DFT results

harmonic transition-state theory on rev-vdW-DF2 run on AlH3Cl* dissociation to AlH2Cl* + H* at the (0001) surface of ruthenium (remark: this method missed its lab check on barriers) finished: log10 of the forward rate constant in s⁻¹ at 200 °C = 13.0, log10 of the forward rate constant in s⁻¹ at 300 °C = 13.1, log10 of the forward rate constant in s⁻¹ at 400 °C = 13.1, log10 of the reverse rate coefficient in s⁻¹ per surface site at 300 °C, for unit coverages of the reacting species = 12.8